crystal, symmetry, method, remark, net magnetization [μB/atom], experimental value
Ti(SO4)(OH)2, P21/c, DFT-r2SCAN, -, 0.00, -
Co3PtAl4, R-3m, DFT-r2SCAN, -, 0.00, -
orthorhombic Ba5 Ge2 Te2, "Cmce, no. 64", DFT-r2SCAN, -, 0.00, -
monoclinic potassium hydrosulfide, "P21/m, no. 11", HSEsol, -, 0.00, -
rhombohedral Fe1 Mg8 Mo15 O32, "R-3m, no. 166", r2SCAN+U, -, 0.04, -
TlCuCd2S4, Pmn21, r2SCAN+rVV10, -, 0.00, -
monoclinic Hg2 Se3 Te1 Zn2, "C2, no. 5", r2SCAN+rVV10, -, 0.00, -
triclinic strontium hydrogen phosphate, "P1, no. 1", DFT-HSE06, -, 0.00, -
monoclinic Cu1 Nb1 Rb2 Te4, "C2, no. 5", r2SCAN+rVV10, -, 0.00, -
orthorhombic La3 Pd4 Sb4, "Immm, no. 71", DFT-r2SCAN, -, 0.00, -
monoclinic wolframite scandium niobate, -, DFT-r2SCAN, -, 0.00, -
monoclinic Bi1 Ca1 Cs4 Na3 Te3, "C2/m, no. 12", HSE06+D3, -, 0.00, -
monoclinic Al2 B1 Ca2 Ru2, "C2/m, no. 12", DFT-r2SCAN, -, 0.00, -
Cs5Li6Sc36In27Te74, R3, r2SCAN+rVV10, -, 0.00, -
cubic Ca3 Fe1 O12 Sc1 Si3, "Ia-3, no. 206", r2SCAN+U, -, 0.00, -
Rh6In3AsS4, P2, DFT-HSE06, -, 0.00, -
tetragonal Ge2 O6 Si1, "P42/mnm, no. 136", HSEsol, -, 0.00, -
tetragonal Ga4 Ge2 Pt1 Rb1, "P4/mmm, no. 123", r2SCAN+rVV10, -, 0.00, -
tetragonal Cu1 Pd3 Rh1 Sc5, "P4/nmm, no. 129", DFT-r2SCAN, the magnetic order is undecided, 0.00, -
triclinic Al2H4BC2P2O8(PO4), "P-1, no. 2", DFT-HSE06, -, 0.00, -
FeNi3, P63/mmc, DFT-r2SCAN, -, 1.31, "Fe0.25Ni0.75 (Pm-3m): saturation moment per atom 1.22 μB (single crystal, 300 K, atomically ordered, volume magnetization)"
rhombohedral F1 O4 Y3, "R-3m, no. 166", DFT-r2SCAN, -, 0.00, -
orthorhombic Hf3 Sc2, "Cmcm, no. 63", DFT-r2SCAN, -, 0.00, -
rhombohedral gallium monoxide, "R-3m, no. 166", rev-vdW-DF2, -, 0.00, -